Simulation summary

rev-vdW-DF2 run on cod adsorbed on Rh(211), cod: 1,5-cyclooctadiene (remark: this method missed its lab check on binding energies) finished: harmonic free energy of adsorption at 10 Pa (200 °C) = -1.36 eV, harmonic free energy of adsorption at 10 Pa (300 °C) = -1.07 eV, harmonic free energy of adsorption at 10 Pa (400 °C) = -0.78 eV
rev-vdW-DF2 run on Al(C2H5)2(EtCp) adsorbed on Al/Ni-terminated NiAl(110) (remark: this method missed its lab check on binding energies; a bond is so stretched that an adsorbate may be little more than its pieces; some starts fell apart, so it may be short-lived) finished: harmonic free energy of adsorption at 10 Pa (200 °C) = 0.06 eV, harmonic free energy of adsorption at 10 Pa (300 °C) = 0.36 eV, harmonic free energy of adsorption at 10 Pa (400 °C) = 0.67 eV
rev-vdW-DF2 run on SiO/Mo(110) adsorption system (remark: this method missed its lab check on binding energies) finished: harmonic free energy of adsorption at 10 Pa (200 °C) = -2.12 eV, harmonic free energy of adsorption at 10 Pa (300 °C) = -1.88 eV, harmonic free energy of adsorption at 10 Pa (400 °C) = -1.63 eV
RPBE//rev-vdW-DF2 run on AlHCl2 adsorbed on Ru(0001) (remark: the same calculation in rev-vdW-DF2 missed its lab check on binding energies) finished: harmonic free energy of adsorption at 10 Pa (200 °C) = -0.77 eV, harmonic free energy of adsorption at 10 Pa (300 °C) = -0.51 eV, harmonic free energy of adsorption at 10 Pa (400 °C) = -0.26 eV
rev-vdW-DF2 run on TiCpCl3 adsorbed on Si-terminated TiSi(210) (axes b < c < a) (remark: this method missed its lab check on binding energies) finished: harmonic free energy of adsorption at 10 Pa (200 °C) = -0.64 eV, harmonic free energy of adsorption at 10 Pa (300 °C) = -0.36 eV, harmonic free energy of adsorption at 10 Pa (400 °C) = -0.07 eV
RPBE//rev-vdW-DF2 run on CuO/Cu(111) adsorption system (remark: the same calculation in rev-vdW-DF2 missed its lab check on binding energies) finished: harmonic free energy of adsorption at 10 Pa (200 °C) = -1.87 eV, harmonic free energy of adsorption at 10 Pa (300 °C) = -1.62 eV, harmonic free energy of adsorption at 10 Pa (400 °C) = -1.37 eV
rev-vdW-DF2 run on SiH3OC(CF3)(CHC(CF3)(O)) adsorbed on Ir(211) (remark: this method missed its lab check on binding energies; some starts fell apart, so it may be short-lived) finished: harmonic free energy of adsorption at 10 Pa (200 °C) = -1.14 eV, harmonic free energy of adsorption at 10 Pa (300 °C) = -0.83 eV, harmonic free energy of adsorption at 10 Pa (400 °C) = -0.51 eV
r²SCAN+rVV10//rev-vdW-DF2 run on SiBrCl₃ adsorbate on Mo₃Si(110), Si-terminated (remark: the same calculation in rev-vdW-DF2 missed its lab check on binding energies; an adsorbed state has a lower form, perhaps behind a barrier) finished: harmonic free energy of adsorption at 10 Pa (200 °C) = 0.71 eV, harmonic free energy of adsorption at 10 Pa (300 °C) = 0.96 eV, harmonic free energy of adsorption at 10 Pa (400 °C) = 1.20 eV
optB88-vdW//rev-vdW-DF2 run on Ta(N(CH3)2)5 adsorbed on N-terminated ε-TaN(10-11) (remark: the same calculation in rev-vdW-DF2 missed its lab check on binding energies; some starts fell apart, so it may be short-lived) finished: harmonic free energy of adsorption at 10 Pa (200 °C) = -0.93 eV, harmonic free energy of adsorption at 10 Pa (300 °C) = -0.53 eV, harmonic free energy of adsorption at 10 Pa (400 °C) = -0.15 eV
r²SCAN+rVV10//rev-vdW-DF2 run on HfCl₃ adsorbate on the Si termination of HfSi(210) (axis convention b < c < a) (remark: the same calculation in rev-vdW-DF2 missed its lab check on binding energies) finished: harmonic free energy of adsorption at 10 Pa (200 °C) = -2.61 eV, harmonic free energy of adsorption at 10 Pa (300 °C) = -2.33 eV, harmonic free energy of adsorption at 10 Pa (400 °C) = -2.06 eV
r²SCAN+rVV10//rev-vdW-DF2 run on SiF4 adsorbed on Co/Si-terminated CoSi(100) (remark: the same calculation in rev-vdW-DF2 missed its lab check on binding energies; the slab's lower magnetic state isn't used) finished: harmonic free energy of adsorption at 10 Pa (200 °C) = 0.75 eV, harmonic free energy of adsorption at 10 Pa (300 °C) = 0.95 eV, harmonic free energy of adsorption at 10 Pa (400 °C) = 1.16 eV
r²SCAN+rVV10//rev-vdW-DF2 run on WO₂Br₂/W(110) adsorption system (remark: the same calculation in rev-vdW-DF2 missed its lab check on binding energies; a bond is so stretched that an adsorbate may be little more than its pieces) finished: harmonic free energy of adsorption at 10 Pa (200 °C) = -3.90 eV, harmonic free energy of adsorption at 10 Pa (300 °C) = -3.61 eV, harmonic free energy of adsorption at 10 Pa (400 °C) = -3.32 eV
rev-vdW-DF2 run on IrF₄ on Al/Ir-terminated IrAl(110) (remark: this method missed its lab check on binding energies) finished: harmonic free energy of adsorption at 10 Pa (200 °C) = -3.56 eV, harmonic free energy of adsorption at 10 Pa (300 °C) = -3.27 eV, harmonic free energy of adsorption at 10 Pa (400 °C) = -2.98 eV
r²SCAN+rVV10//rev-vdW-DF2 run on Al(N(CH3)2)2(MeCp) adsorbed on Al/Sc-terminated Al3Sc(111) (remark: the same calculation in rev-vdW-DF2 missed its lab check on binding energies) finished: harmonic free energy of adsorption at 10 Pa (200 °C) = -0.56 eV, harmonic free energy of adsorption at 10 Pa (300 °C) = -0.21 eV, harmonic free energy of adsorption at 10 Pa (400 °C) = 0.13 eV
r²SCAN+rVV10//rev-vdW-DF2 run on C2H2 adsorbed on Si-terminated C49-TiSi2(021) (axes a < c < b) (remark: the same calculation in rev-vdW-DF2 missed its lab check on binding energies) finished: harmonic free energy of adsorption at 10 Pa (200 °C) = -1.33 eV, harmonic free energy of adsorption at 10 Pa (300 °C) = -1.06 eV, harmonic free energy of adsorption at 10 Pa (400 °C) = -0.80 eV
r²SCAN+rVV10//rev-vdW-DF2 run on chlorine adatom on the (111) face of NiSi with both nickel and silicon in the terminating layer (remark: the same calculation in rev-vdW-DF2 missed its lab check on binding energies) finished: harmonic free energy of adsorption at 10 Pa (200 °C) = -2.99 eV, harmonic free energy of adsorption at 10 Pa (300 °C) = -2.79 eV, harmonic free energy of adsorption at 10 Pa (400 °C) = -2.59 eV